Simulation summary

rutile germanium(IV) oxide, S at the O position, neutral, 1e20 defects/cm³, averaged over directions; PBEsol (partly with r2SCAN force constants) + T-matrix and Boltzmann transport (remark: the same calculation in r2SCAN missed its lab check); phonon thermal conductivity degradation (T = 300 K): 20 %; 1/κ_defective − 1/κ_pristine at 300 K: 5.4 m K/kW
zinc-blende aluminium arsenide, Sb at the As position, neutral, 1e20 defects/cm³; r2SCAN + T-matrix and Boltzmann transport (remark: this method missed its lab check); phonon thermal conductivity degradation (T = 300 K): 49 %; 1/κ_defective − 1/κ_pristine at 300 K: 9.7 m K/kW
IGZO (R3m, #160), Pt at the Zn position, ordered model, charge +2, 2 unpaired electrons, no free-carrier scattering, 1e20 defects/cm³, averaged over directions; r2SCAN + T-matrix and Boltzmann transport (remark: this method missed its lab check on dopants that give free carriers; the defect's scattering is probably a little low; leaves out scattering by the defect's spin or reorientation; the real, disordered material conducts heat much less well; probably a little high, from the phonon mesh); phonon thermal conductivity degradation (T = 300 K): 41 %; 1/κ_defective − 1/κ_pristine at 300 K: 28 m K/kW
baddeleyite-type hafnium(IV) oxide, Be at the Hf position, charge -2, Be relaxed off the site, like an interstitial beside a vacancy, no free-carrier scattering, 1e20 defects/cm³, averaged over directions; HSE06 (partly with r2SCAN force constants) + T-matrix and Boltzmann transport (remark: the same calculation in r2SCAN missed its lab check on dopants that give free carriers; the defect's scattering is probably a little low; the host's anharmonic force constants fit less well than usual); phonon thermal conductivity degradation (T = 300 K): 24 %; 1/κ_defective − 1/κ_pristine at 300 K: 24 m K/kW
ZB indium monophosphide, As at the In position, neutral, 1e20 defects/cm³; HSE06 (partly with r2SCAN force constants) + T-matrix and Boltzmann transport (remark: the same calculation in r2SCAN missed its lab check; from a small supercell, whose images affect the defect strongly); phonon thermal conductivity degradation (T = 300 K): 76 %; 1/κ_defective − 1/κ_pristine at 300 K: 44 m K/kW
zinc-blende GaAs (F-43m), interstitial H, charge +1, no free-carrier scattering, 1e20 defects/cm³; HSE06 (partly with r2SCAN force constants) + T-matrix and Boltzmann transport (remark: the same calculation in r2SCAN missed its lab check on dopants that give free carriers; the defect's scattering is probably a little low; from a small supercell, whose images affect the defect strongly; rough, as an atom is too loosely held to be harmonic); phonon thermal conductivity degradation (T = 300 K): 39 %; 1/κ_defective − 1/κ_pristine at 300 K: 14 m K/kW
BN (F-43m), interstitial H, charge -1, no free-carrier scattering, 1e20 defects/cm³; PBEsol (partly with r2SCAN force constants) + T-matrix and Boltzmann transport (remark: the same calculation in r2SCAN missed its lab check on dopants that give free carriers; the defect's scattering is probably a little low); phonon thermal conductivity degradation (T = 300 K): 50 %; 1/κ_defective − 1/κ_pristine at 300 K: 1.1 m K/kW
4H-carborundum, Ni at the C position, 4H polytype, quasi-cubic (k) C site, neutral, 1e20 defects/cm³, averaged over directions; PBEsol (partly with r2SCAN force constants) + T-matrix and Boltzmann transport (remark: the same calculation in r2SCAN missed its lab check; from a small supercell, whose images affect the defect strongly); phonon thermal conductivity degradation (T = 300 K): 74 %; 1/κ_defective − 1/κ_pristine at 300 K: 6.5 m K/kW
carbon (Fd-3m, #227), Si interstitial, neutral, 2 unpaired electrons, 1e20 defects/cm³; HSE06 (partly with r2SCAN force constants) + T-matrix and Boltzmann transport (remark: the same calculation in r2SCAN missed its lab check; leaves out scattering by the defect's spin or reorientation; from a small supercell, whose images affect the defect strongly); phonon thermal conductivity degradation (T = 300 K): 76 %; 1/κ_defective − 1/κ_pristine at 300 K: 1.2 m K/kW
wurtzite gallium mononitride, Mo at the Ga position, charge +3, no free-carrier scattering, 1e20 defects/cm³, averaged over directions; HSE06 (partly with r2SCAN force constants) + T-matrix and Boltzmann transport (remark: the same calculation in r2SCAN missed its lab check on dopants that give free carriers; the defect's scattering is probably a little low; from a small supercell, whose images affect the defect strongly); phonon thermal conductivity degradation (T = 300 K): 48 %; 1/κ_defective − 1/κ_pristine at 300 K: 3.9 m K/kW
c-elemental silicon, O on a lattice site, charge -1, 1 unpaired electron, O relaxed off the site, like an interstitial beside a vacancy, no free-carrier scattering, 1e20 defects/cm³; PBEsol (partly with r2SCAN force constants) + T-matrix and Boltzmann transport (remark: the same calculation in r2SCAN missed its lab check on dopants that give free carriers; leaves out scattering by the defect's spin or reorientation; from a small supercell, whose images affect the defect strongly; rough, as an atom is too loosely held to be harmonic; sensitive to a small gap between the defect's levels); phonon thermal conductivity degradation (T = 300 K): 65 %; 1/κ_defective − 1/κ_pristine at 300 K: 14 m K/kW
w-aluminium nitride, C interstitial, charge +2, no free-carrier scattering, 1e20 defects/cm³, averaged over directions; r2SCAN + T-matrix and Boltzmann transport (remark: this method missed its lab check on dopants that give free carriers; the defect's scattering is probably a little low); phonon thermal conductivity degradation (T = 300 K): 67 %; 1/κ_defective − 1/κ_pristine at 300 K: 6.0 m K/kW
β-Ga2O3 (C2/m), C on O's site, threefold (two tetrahedral Ga neighbors) O site, charge +4, C relaxed off the site, like an interstitial beside a vacancy, no free-carrier scattering, 1e20 defects/cm³, averaged over directions; PBEsol (partly with r2SCAN force constants) + T-matrix and Boltzmann transport (remark: the same calculation in r2SCAN missed its lab check on dopants that give free carriers; the defect's scattering is probably a little low; probably a little high, from the phonon mesh; rough, as an atom is too loosely held to be harmonic); phonon thermal conductivity degradation (T = 300 K): 52 %; 1/κ_defective − 1/κ_pristine at 300 K: 63 m K/kW
alpha-Al2O3 (R-3c), Ge on Al's site, charge -3, Ge relaxed off the site, no free-carrier scattering, 1e20 defects/cm³, averaged over directions; PBEsol (partly with r2SCAN force constants) + T-matrix and Boltzmann transport (remark: the same calculation in r2SCAN missed its lab check on dopants that give free carriers; the defect's scattering is probably a little low; may not be converged in the phonon mesh); phonon thermal conductivity degradation (T = 300 K): 43 %; 1/κ_defective − 1/κ_pristine at 300 K: 21 m K/kW
zinc-blende GeSi (F-43m), Pb on Ge's site, ordered model, neutral, 1e20 defects/cm³; r2SCAN + T-matrix and Boltzmann transport (remark: this method missed its lab check; the real, disordered material conducts heat much less well); phonon thermal conductivity degradation (T = 300 K): 67 %; 1/κ_defective − 1/κ_pristine at 300 K: 16 m K/kW
cubic BAs (F-43m), interstitial Zn, charge +2, no free-carrier scattering, 1e20 defects/cm³; r2SCAN + T-matrix and Boltzmann transport (remark: this method missed its lab check on dopants that give free carriers); phonon thermal conductivity degradation (T = 300 K): 91 %; 1/κ_defective − 1/κ_pristine at 300 K: 6.9 m K/kW
bixbyite diindium trioxide (Ia-3, #206), C at the O position, charge +4, C relaxed off the site, like an interstitial beside a vacancy, no free-carrier scattering, 1e20 defects/cm³; HSE06 (partly with r2SCAN force constants) + T-matrix and Boltzmann transport (remark: the same calculation in r2SCAN missed its lab check on dopants that give free carriers; the defect's scattering is probably a little low; the change in the bonds probably reaches beyond the atoms calculated; rough, as an atom is too loosely held to be harmonic); phonon thermal conductivity degradation (T = 300 K): 32 %; 1/κ_defective − 1/κ_pristine at 300 K: 37 m K/kW
B3 aluminium antimonide, Ni interstitial, neutral, 1e20 defects/cm³; HSE06 (partly with r2SCAN force constants) + T-matrix and Boltzmann transport (remark: the same calculation in r2SCAN missed its lab check); phonon thermal conductivity degradation (T = 300 K): 55 %; 1/κ_defective − 1/κ_pristine at 300 K: 18 m K/kW
zinc-blende aluminum monophosphide, Si interstitial, charge +2, no free-carrier scattering, 1e20 defects/cm³; r2SCAN + T-matrix and Boltzmann transport (remark: this method missed its lab check on dopants that give free carriers; the defect's scattering is probably a little low; rough, as an atom is too loosely held to be harmonic); phonon thermal conductivity degradation (T = 300 K): 63 %; 1/κ_defective − 1/κ_pristine at 300 K: 16 m K/kW
zinc-blende indium monoarsenide (F-43m, #216), H at the As position, charge +2, H relaxed off the site, like an interstitial beside a vacancy, no free-carrier scattering, 1e20 defects/cm³; HSE06 (partly with r2SCAN force constants) + T-matrix and Boltzmann transport (remark: the same calculation in r2SCAN missed its lab check on dopants that give free carriers; the defect's scattering is probably a little low); phonon thermal conductivity degradation (T = 300 K): 66 %; 1/κ_defective − 1/κ_pristine at 300 K: 71 m K/kW
MgO (Fm-3m), Sb on Mg's site, charge +3, no free-carrier scattering, 1e20 defects/cm³; PBEsol (partly with r2SCAN force constants) + T-matrix and Boltzmann transport (remark: the same calculation in r2SCAN missed its lab check on dopants that give free carriers; the defect's scattering is probably a little low); phonon thermal conductivity degradation (T = 300 K): 34 %; 1/κ_defective − 1/κ_pristine at 300 K: 9.4 m K/kW
zinc-blende boron monophosphide, Si interstitial, neutral, 1e20 defects/cm³; HSE06 (partly with r2SCAN force constants) + T-matrix and Boltzmann transport (remark: the same calculation in r2SCAN missed its lab check; from a small supercell, whose images affect the defect strongly); phonon thermal conductivity degradation (T = 300 K): 66 %; 1/κ_defective − 1/κ_pristine at 300 K: 3.6 m K/kW